Computed values

At the MACE-MPA-0 (machine-learned potential) level, Sr2ZrSnO6 (space group Amm2) shows a shear modulus (Hill average) of 52.62 GPa, a Young's modulus (Hill average) of 139.6 GPa, a Poisson's ratio (Hill average) of 0.327, a longitudinal speed of sound in a polycrystal of 6.058 km/s, a transverse speed of sound in a polycrystal of 3.074 km/s and an elastic Debye temperature of 422.1 K.
According to DFT (r2SCAN), gamma-Ge3N4 (space group Fd-3m) has a calculated band gap of 2.7 eV.
At the SCAN level, HfGeO4 (space group P321) (P = 0.5 GPa) (remark: doubtful) shows a hole mass (harmonic mean over directions) of 3.664 m_e.
According to DFT-PBEsol, Li2F (space group P-3m1) (uniaxial strain ∥ [11-20]: +1.6%, transverse dimensions constant) has a mean distance to the nearest neighbour of 2.010 Å, a shortest distance from Li to its first shell of neighbours of 2.010 Å and a longest distance from Li to its first shell of neighbours of 2.034 Å.
According to DFT-PBE, CuO (space group P42/mmc) (+4.5% shear strain between [110] and [001]) has a lowest optical phonon at the zone centre (negative if imaginary) of 172.1 cm⁻¹.
At the DFT-PBE level, ZrHf2Nb2N5 (space group R3m) (in the ZrTi2Nb2N5 lattice) shows a mean distance to the nearest neighbour of 2.185 Å and a mean distance from the Hf site to its 6 nearest neighbours of 2.198 Å.
According to HSE06@PBE, CO2 (space group Ima2) ((010)-plane biaxial strain: +2%) has a calculated band gap of 9.2 eV.
Measurements on AuAl (monoclinic B31, P21/m) find a density of 10.7 g/cm³. According to DFT (r2SCAN), AuAl (space group Pm-3m) has a density of 11.54 g/cm³, a mean distance to the nearest neighbour of 2.756 Å, a lattice constant a of 3.182 Å and a shortest distance from Au to another atom of 2.756 Å.
According to GFN1-xTB (tight binding), ordered GaP0.5As0.5 (space group P-4m2) has a shear modulus (Hill average) of 29.51 GPa, a Young's modulus (Hill average) of 76.62 GPa, an elastic constant C11 of 107.0 GPa, an elastic constant C12 of 34.95 GPa, an elastic constant C13 of 48.07 GPa and an elastic constant C33 of 93.16 GPa.
At the SevenNet-l3i5 (machine-learned potential) level, ZrV3Si8 (space group C222) shows a volume of 14 Å³ per atom.
According to DFT-PBE, WMo3S4Te4 (space group Pm) (-3% biaxial strain in the (001) plane) has a hole mass (harmonic mean over directions) of 2.780 m_e.
At the DFT (LDA) level, TiGeO4 (space group P-4m2) shows a formation energy of -2.6 eV per atom.